Computed values

rev-vdW-DF2 predicts that CH3CH2C(C)O(ads) → CH3CHC(C)O(ads) + H(ads) on the Ru(10-15) surface (remark: this method missed its lab check) has an energy barrier for the surface reaction from the adsorbed initial state of 0.37 eV. rev-vdW-DF2 gives CH3N(ads) → CH3(ads) + N(ads) on the Mo(110) surface (remark: this method missed its lab check) an energy barrier for the surface reaction from the adsorbed initial state of 1.56 eV.